Calculations on H2CuFe2As2O10 (P-1) with AK13 (remark: not the ground state) yield a maximum spin magnetic moment on a single atom of 4.165 μ_B. Calculations on a (010)-oriented Ta5Sn surface (Cmmm) (6.8 Å thin film) with DFT-HSE06 yield a calculated band-gap energy of 0.00 eV. With DFT-r2SCAN, we obtain for Ge substituting for In in Ca2IrInN (P4/mmm) (1 in 6) an electronic DOS in a window of about ±0.4 eV centered on the Fermi energy of 0.459 states/eV per atom. Calculations on a (10-10)-oriented Ge5Si surface (P-62m) (H-passivated thin film, t = 11.9 Å) with DFT-HSE06 yield a centre-to-centre vertical distance between the film's highest and lowest atoms other than hydrogen of 9.870 Å and a d_min (non-H atoms only) of 2.374 Å. Calculations on a (100)-oriented Sr2Pt4Si3 surface (I-4m2) (4.1 Å thin film) with DFT-HSE06 yield a work function of 3.64 eV. With vdW-DF-cx, we obtain for Li_{i}^{0} in ZrPtSe4 (C2/m) (36-atom cell, chemical potentials of the pure elements) (remark: doubtful: it includes the strain energy of another functional's geometry) an E_form of -1.46 eV. With LAK, we obtain for TaNbMoRh (F-43m) an electronic DOS in a window of about ±0.4 eV centered on the Fermi energy of 0.826 states/eV per atom. With DFT-HSE06, we obtain for Mg2NF (Fd-3m) a length of lattice vector a of 8.895 Å, a density ρ of 3.081 g/cm^3, a mean distance to the closest neighbouring atom of 2.159 Å and an average distance between F and its 6 nearest neighbours of 2.383 Å. Experiment gives Mg2NF (tetragonal, I41/amd) a density of 3.07 g/cm³ (X-ray density, powder X-ray diffraction). Calculations on Sc2O2ClBr (Pmm2) with evGW0@r2SCAN yield a calculated band-gap energy of 7.06 eV. Calculations on O_{i}^{0} in Ca4MgSe5 (R-3m) (30-atom cell, chemical potentials of the pure elements) with MACE-MPA-0 (machine-learned potential) yield an E_form of -1.47 eV. With optB88-vdW, we obtain for a (110)-oriented HfZr4Zn surface (P4/mmm) (6.6 Å thin film) a work function of 4.17 eV. Calculations on CaYCu2Ga4 (Amm2) with DFT (LDA) yield an electronic DOS in a window of about ±0.2 eV centered on the Fermi energy of 0.331 states/eV per atom. With DFT-PBEsol, we obtain for the (110) surface of TiTe (Pnma) (9.7 Å film) an electronic DOS in a window of about ±0.2 eV centered on the Fermi energy of 1.084 states/eV per atom. With DFT-PBEsol, we obtain for Sr3Pd4Sb4 (Pmmm) an electronic DOS in a window of about ±0.4 eV centered on the Fermi energy of 0.359 states/eV per atom. Calculations on Ag_{Cd} (site 2 of 2) in CdZn3O4 (Pm) (substituted fraction x = 1/4) with r2SCAN+D3(BJ)-ATM yield a total magnetization of the cell of 1 μ_B and a maximum spin magnetic moment on a single atom of 0.285 μ_B. Calculations on a (110)-oriented Ti3Zn2Ga surface (P4/mmm) (5.9 Å thin film) with DFT-HSE06 yield a calculated band-gap energy of 0.00 eV.